Calculated properties

[scalar-relativistic CCSD(T)] free pair of neutral lithium and barium atoms, spin treatment: unrestricted, state: lowest found (remark: less sure, as one determinant describes the pair poorly; unlike r2SCAN's): twice the total spin projection (2S_z) at 0.5 Å = 1
[scalar-relativistic Hartree-Fock] free pair of neutral neon and strontium atoms, spin treatment: unrestricted, state: lowest found (remark: unlike r2SCAN's): twice the total spin projection (2S_z) at 0.3 Å = 2, twice the total spin projection (2S_z) at 0.35 Å = 2, twice the total spin projection (2S_z) at 0.4 Å = 2, twice the total spin projection (2S_z) at 0.45 Å = 2, twice the total spin projection (2S_z) at 0.5 Å = 2, twice the total spin projection (2S_z) at 0.6 Å = 2
[scalar-relativistic Hartree-Fock] Ni–Ni pair (neutral atoms, isolated), spin treatment: unrestricted, state: lowest found (remark: unlike r2SCAN's): twice the total spin projection (2S_z) at 1.5 Å = 4, twice the total spin projection (2S_z) at 1.6 Å = 4, twice the total spin projection (2S_z) at 1.8 Å = 4, twice the total spin projection (2S_z) at 2 Å = 4
[scalar-relativistic r2SCAN] free pair of neutral selenium and xenon atoms, spin treatment: unrestricted, state: lowest found: twice the total spin projection (2S_z) at 2.4 Å = 0.00, twice the total spin projection (2S_z) at 2.6 Å = 0.00, twice the total spin projection (2S_z) at 2.8 Å = 2, twice the total spin projection (2S_z) at 3 Å = 2, twice the total spin projection (2S_z) at 3.25 Å = 2, twice the total spin projection (2S_z) at 3.5 Å = 2
[scalar-relativistic r2SCAN] an isolated pair of neutral He and Sb atoms, lowest electronic state found, spin-unrestricted: twice the total spin projection (2S_z) at 0.1 Å = 1, twice the total spin projection (2S_z) at 0.125 Å = 1, twice the total spin projection (2S_z) at 0.15 Å = 1, twice the total spin projection (2S_z) at 0.2 Å = 1, twice the total spin projection (2S_z) at 0.25 Å = 1, twice the total spin projection (2S_z) at 0.3 Å = 1
[scalar-relativistic r2SCAN] free pair of neutral magnesium and niobium atoms, spin treatment: unrestricted, state: lowest found (remark: spin-contaminated, so the true ground state's may differ): twice the total spin projection (2S_z) at 2.6 Å = 5
[scalar-relativistic Hartree-Fock] free pair of neutral molybdenum and thallium atoms, spin treatment: unrestricted, state: lowest found (remark: unlike r2SCAN's): twice the total spin projection (2S_z) at 0.7 Å = 3, twice the total spin projection (2S_z) at 0.8 Å = 3, twice the total spin projection (2S_z) at 0.9 Å = 3, twice the total spin projection (2S_z) at 1 Å = 3, twice the total spin projection (2S_z) at 1.1 Å = 3, twice the total spin projection (2S_z) at 1.2 Å = 3
[scalar-relativistic Hartree-Fock] free pair of neutral magnesium and technetium atoms, spin treatment: unrestricted, state: lowest found (remark: unlike r2SCAN's): twice the total spin projection (2S_z) at 0.2 Å = 3, twice the total spin projection (2S_z) at 0.6 Å = 3, twice the total spin projection (2S_z) at 0.9 Å = 3, twice the total spin projection (2S_z) at 2 Å = 5, twice the total spin projection (2S_z) at 2.2 Å = 5
[scalar-relativistic CCSD(T)] free pair of neutral zinc and cadmium atoms, spin treatment: unrestricted, state: lowest found (remark: unlike r2SCAN's): twice the total spin projection (2S_z) at 1.4 Å = 0.00
[scalar-relativistic r2SCAN] free pair of neutral molybdenum and mercury atoms, spin treatment: unrestricted, state: lowest found: twice the total spin projection (2S_z) at 1.5 Å = 4, twice the total spin projection (2S_z) at 1.8 Å = 6, twice the total spin projection (2S_z) at 2 Å = 6, twice the total spin projection (2S_z) at 2.2 Å = 6, twice the total spin projection (2S_z) at 2.4 Å = 6, twice the total spin projection (2S_z) at 2.6 Å = 6
[scalar-relativistic r2SCAN] free pair of neutral xenon and lutetium atoms, spin treatment: unrestricted, state: lowest found: twice the total spin projection (2S_z) at 1.8 Å = 1, twice the total spin projection (2S_z) at 2 Å = 1, twice the total spin projection (2S_z) at 2.6 Å = 1, twice the total spin projection (2S_z) at 2.8 Å = 1, twice the total spin projection (2S_z) at 3 Å = 1, twice the total spin projection (2S_z) at 3.25 Å = 1
[scalar-relativistic CCSD(T)] an isolated pair of neutral Zr and Bi atoms, lowest electronic state found, spin-unrestricted (remark: unlike r2SCAN's): twice the total spin projection (2S_z) at 2 Å = 1
[scalar-relativistic r2SCAN] free pair of neutral arsenic and lead atoms, spin treatment: unrestricted, state: lowest found: twice the total spin projection (2S_z) at 0.9 Å = 1, twice the total spin projection (2S_z) at 1 Å = 1, twice the total spin projection (2S_z) at 1.1 Å = 1, twice the total spin projection (2S_z) at 1.2 Å = 1, twice the total spin projection (2S_z) at 1.3 Å = 1, twice the total spin projection (2S_z) at 1.4 Å = 1
[scalar-relativistic Hartree-Fock] free pair of neutral vanadium and yttrium atoms, spin treatment: unrestricted, state: lowest found (remark: unlike r2SCAN's): twice the total spin projection (2S_z) at 0.25 Å = 2, twice the total spin projection (2S_z) at 0.3 Å = 4, twice the total spin projection (2S_z) at 0.5 Å = 2, twice the total spin projection (2S_z) at 1.2 Å = 2, twice the total spin projection (2S_z) at 1.3 Å = 2, twice the total spin projection (2S_z) at 1.4 Å = 4
[scalar-relativistic r2SCAN] free pair of neutral helium and chlorine atoms, spin treatment: unrestricted, state: lowest found: twice the total spin projection (2S_z) at 0.05 Å = 1, twice the total spin projection (2S_z) at 0.07 Å = 1, twice the total spin projection (2S_z) at 0.1 Å = 1, twice the total spin projection (2S_z) at 0.125 Å = 1, twice the total spin projection (2S_z) at 0.15 Å = 1, twice the total spin projection (2S_z) at 0.2 Å = 1
[scalar-relativistic MP2] an isolated pair of neutral Co and Ag atoms, lowest electronic state found, spin-unrestricted (remark: less sure, as one determinant describes the pair poorly; unlike r2SCAN's): twice the total spin projection (2S_z) at 1.1 Å = 2, twice the total spin projection (2S_z) at 1.3 Å = 0.00